crystal, space group, system, method, remark, result
Ir4Co5, -, "(110) film, about 11 Å thick ({100} on the underlying cubic axes), with Ni for the outermost Co", PBEsol+DMFT, -, theoretical Eg 0.00 eV
W2PtPd3, -, "(110) thin film, approximately 9 Å thick, indexed in the ordered unit cell, with Ni on the outermost Pd sites", r²SCAN, -, D(E) averaged from about 0.2 eV below to about 0.2 eV above EF 0.629 states/eV per atom
ZrPdSi, "Pnma, orthorhombic", "neutral Ag interstitial, supercell of 24 atoms", r²SCAN, -, max. displacement of host atoms 0.449 angstrom
Pb4SnSe2Te3, "Cm, monoclinic", -, PBEsol, without LO-TO splitting, highest phonon wavenumber at q = 0 (without LO–TO splitting) 122 1/cm
(010)-oriented MgZnSe2 surface, "Pmc21, orthorhombic", d_slab = 14.2 Å, MS0, doubtful: it includes the strain energy of another functional's geometry, surface formation energy 0.48 J m⁻²
(001)-oriented CrAg8 surface, "I4/mmm, tetragonal", d_slab = 8.1 Å, r²SCAN, -, surface formation energy 1.06 J m⁻²
Pd3Cd, Pm-3m, -, SevenNet-l3i5 (machine-learned potential), -, average volume per atom 16.5 Å³/atom
(100)-oriented Mg2Pd5Al surface, "Pbam, orthorhombic", d_slab = 8.1 Å, r²SCAN, -, surface formation energy 1.63 J m⁻²
ZrGeSSe3, Cmc21, "Sc substituting for Zr, 1 in 6", r²SCAN+D3(BJ), -, lattice parameter a 3.700 angstrom; b 14.79 angstrom; lattice parameter c 10.44 angstrom; mean dopant–neighbour distance over the 8 closest atoms 2.748 angstrom; relative variation of the volume per atom -0.493 %
CrIr2, -, "(001) thin film, film thickness ca. 8 Å, {0001} surface in the underlying hexagonal setting", HSE06, -, WF 5.26 eV
BaAg2Sn2, "I4/mmm, tetragonal", "substitutional La impurity at the Ba site, 1 out of 5", rev-vdW-DF2, doubtful: it includes the strain energy of another functional's geometry, energy of substitution 0.07 eV
TiSn2Pt2Se10, -, "neutral Se vacancy (next to 1 Sn and 2 Ti) in a sheet, 30-atom cell", r²SCAN, -, WF 4.91 eV